{"formula": "NdCrS3", "sg": "Pnma", "xc": "DFT (r2SCAN)", "remark": "without LO-TO splitting", "highest optical phonon frequency at Γ [cm⁻¹]": 378}
{"formula": "Sr2AgGaF8", "sg": "C2/m", "xc": "DFT (r2SCAN)", "remark": "without LO-TO splitting", "highest optical phonon frequency at Γ [cm⁻¹]": 539}
{"formula": "Ba3Al10GeO20", "sg": "C2/m", "xc": "DFT (r2SCAN)", "remark": "without LO-TO splitting", "highest optical phonon frequency at Γ [cm⁻¹]": 946}
{"formula": "Cd2SnGeP4", "sg": "I-4", "xc": "DFT (r2SCAN)", "remark": "without LO-TO splitting", "highest optical phonon frequency at Γ [cm⁻¹]": 366}
{"formula": "Sr6CuRu2O12", "sg": "C2/m", "xc": "DFT (r2SCAN)", "remark": "without LO-TO splitting", "highest optical phonon frequency at Γ [cm⁻¹]": 761}
{"formula": "Bi2GeO5", "sg": "Cm", "xc": "DFT (r2SCAN)", "remark": "without LO-TO splitting", "highest optical phonon frequency at Γ [cm⁻¹]": 755}
{"formula": "Ca2Sn2S5", "sg": "Cmc21", "xc": "r²SCAN+rVV10", "remark": "has imaginary modes; without LO-TO splitting", "highest optical phonon frequency at Γ [cm⁻¹]": 400}
{"formula": "CaCu2O3", "sg": "Pmmn", "xc": "DFT (r2SCAN)", "remark": "without LO-TO splitting", "highest optical phonon frequency at Γ [cm⁻¹]": 648}